Sr2AlTaO6 in P4/mmm, +1.5% biaxial strain in the (001) plane; GGA-PBE; volume 12.7 Å^3/atom